{"formula": "InGaNAs", "sg": "P3m1", "case": "(11-20) surface, 3.7 Å film", "xc": "PET-OMat-S (machine-learned potential)", "surface energy [J/m2]": -0.08}
{"formula": "tin carbide (001)", "sg": "Pnnm, No. 58", "case": "film 5.3 angstroms in thickness", "xc": "DFT (PBE)", "remark": "doubtful: it includes the strain energy of another functional's geometry", "surface energy [J/m2]": 0.58}